DFT results

DD-PBE0 on HSE06 geometries predicts that the Ga_{Sn} defect in rutile tin dioxide (space group P4_2/mnm) (charge +1, spin 1, about C2v symmetry, nucleus: Sn with 6 O at 2.05 to 2.09 Å, 3.57 Å from the atom with the most spin, mean of 4 alike) (remark: the isotropic part lacks core polarization) has an isotropic component of the tin-119 hyperfine tensor of 10.4 MHz and an anisotropic ¹¹⁹Sn hyperfine coupling constant b (A∥ = a + 2b) of -0.60 MHz.